DFT results

trigonal GdRb2S4Sc (space group No. 164) was studied in r2SCAN+rVV10, where its nearest neighbours (Sc–S) equals 2.65 Å, its nearest neighbours (Gd–S) equals 2.76 Å and its nearest neighbours (Rb–S) equals 3.27 Å.
monoclinic Br2CCe4Cl3 (space group No. 12) was studied in r2SCAN+U, where its nearest neighbours (Ce–C) equals 2.56 Å, its nearest neighbours (Ce–Cl) equals 2.86 Å and its nearest neighbours (Ce–Br) equals 3.06 Å.
Sc3TiPt4 (space group I4/mmm) was studied in DFT-r2SCAN, where its nearest neighbours (Sc–Pt) equals 2.77 Å and its nearest neighbours (Ti–Pt) equals 2.77 Å.
Within DFT-r2SCAN, orthorhombic Au2GaZn2 (space group No. 59) is found to have a nearest neighbours (Au–Zn) of 2.60 Å and a nearest neighbours (Au–Ga) of 2.61 Å.
Within DFT-r2SCAN, rhombohedral C4Mg3NaO12 (space group No. 155) is found to have a nearest neighbours (C–O) of 1.27 Å, a nearest neighbours (Mg–O) of 2.02 Å and a nearest neighbours (Na–O) of 2.45 Å.
AgPbAsTe3 (space group P21/m) was studied in r2SCAN+rVV10, where its nearest neighbours (As–Te) equals 2.66 Å, its nearest neighbours (Ag–Te) equals 2.80 Å and its nearest neighbours (Pb–Te) equals 3.15 Å.
Within r2SCAN+rVV10, C16H8F2N2O2 (space group P21/c) is found to have a nearest neighbours (H–N) of 1.02 Å, a nearest neighbours (C–H) of 1.08 Å, a nearest neighbours (C–O) of 1.24 Å, a nearest neighbours (C–F) of 1.36 Å and a nearest neighbours (C–C) of 1.37 Å.
monoclinic I6Tl3Y (space group No. 5) was studied in r2SCAN+rVV10, where its nearest neighbours (Y–I) equals 3.03 Å and its nearest neighbours (Tl–I) equals 3.38 Å.